First-principles data

AlN [P63mc], ordered alloy with B on 1 of 4 Al sites, wurtzite structure, neutral Al3BN4 cell of symmetry Cm, B fills whole (0001) planes, in tension along [0001], other stresses relaxed | r²SCAN (remark: the cell distorts with no load, and only one orientation of that was followed; B has broken a bond, so the cell is no longer wurtzite) | d(Al–N) of the most stretched bond at tensile strain ε = 0%: 1.872 Å | d(Al–N) of the most stretched bond at tensile strain ε = 1%: 1.881 Å | d(Al–N) of the most stretched bond at tensile strain ε = 2.5%: 1.897 Å | d(Al–N) of the most stretched bond at tensile strain ε = 5%: 1.930 Å | d(Al–N) of the most stretched bond at tensile strain ε = 7.5%: 1.971 Å | d(Al–N) of the most stretched bond at tensile strain ε = 10%: 2.020 Å